Calculated properties

Within PET-OMat-S+D3(BJ) (machine-learned potential), ZrTi3O8 in C222 is found to have a volume per atom of 12.2 Å^3/atom.